Calculated properties

| Crystal | Symmetry | System | Theory | Remark | Result |
|---|---|---|---|---|---|
| trigonal HfNbCN | No. 156 | - | DFT-PBE | doubtful: it includes the strain energy of another functional's geometry | E_f -1.1 eV atom⁻¹ |
| tetragonal ordered Ba0.5Ca0.5TiO3 | No. 123 | at 8 GPa | DFT-PBEsol | - | calculated band gap Eg 1.9 eV |